First-principles data

| formula | space group | case | functional | result |
|---|---|---|---|---|
| MgTaPt2 | P4/mmm | - | GGA-PBEsol | E_form -0.75 eV per atom |
| Na3MnH6 | R-3 | -1.2% biaxial strain in the (11-20) plane | AM05 | highest spin moment of any atom 2.121 μ_B |
| TiSi3C4 | Pmm2 | - | GGA-PBEsol | theoretical minimum direct band gap 1.446 eV |
| Ti2NiAl8 | P4/mmm | - | EAM (force field) | polycrystalline shear modulus in the Voigt-Reuss-Hill approximation 19.27 GPa; VRH-averaged elastic modulus E 52.64 GPa; second-order elastic constant C11 85.77 GPa; second-order elastic constant C12 56.47 GPa; second-order elastic constant C13 55.63 GPa; second-order elastic constant C33 82.50 GPa |